Computed values

Ba2HoReO6 [Fm-3m]
functional: r²SCAN
stiffness coefficient c11: 266 GPa
stiffness coefficient c12: 104 GPa
stiffness coefficient c44: 63.5 GPa

La₅Mg₄In₄ [I4/m]
functional: r²SCAN
remark: elastically unstable
stiffness coefficient c11: 44.4 GPa
stiffness coefficient c12: 53.8 GPa
stiffness coefficient c13: 32.2 GPa
stiffness coefficient c33: 76.8 GPa
stiffness coefficient c44: 34.7 GPa
stiffness coefficient c66: 31.4 GPa

Ba2SrAg3O6 [P4/mmm]
functional: r²SCAN
stiffness coefficient c11: 180 GPa
stiffness coefficient c12: 51.4 GPa
stiffness coefficient c13: 43.8 GPa
stiffness coefficient c33: 111 GPa
stiffness coefficient c44: 14.1 GPa
stiffness coefficient c66: 43.6 GPa

Sr₂ScPd₄Ga₃ [P4̄m2]
functional: r²SCAN
stiffness coefficient c11: 95.4 GPa
stiffness coefficient c12: 61.7 GPa
stiffness coefficient c13: 75.5 GPa
stiffness coefficient c33: 113 GPa
stiffness coefficient c44: 29.9 GPa
stiffness coefficient c66: 20.3 GPa

Sc₆GaTe₅ [C2/m]
functional: r2SCAN+rVV10
stiffness coefficient c46: 15.1 GPa

KCdZn2(BO3)2F [P-31c]
functional: r²SCAN
stiffness coefficient c11: 194 GPa
stiffness coefficient c12: 93.6 GPa
stiffness coefficient c13: 52.8 GPa
stiffness coefficient c33: 95.0 GPa
stiffness coefficient c44: 20.6 GPa
stiffness coefficient c15: -3.8 GPa

Zr₂ON₂ [P1]
functional: r²SCAN
stiffness coefficient c45: 8.5 GPa
stiffness coefficient c46: 0.5 GPa
stiffness coefficient c56: -0.1 GPa

ZrFe₆Ga₆ [Immm]
functional: r²SCAN
stiffness coefficient c11: 253 GPa
stiffness coefficient c12: 55.9 GPa
stiffness coefficient c13: 101 GPa
stiffness coefficient c22: 283 GPa
stiffness coefficient c23: 56.3 GPa
stiffness coefficient c33: 269 GPa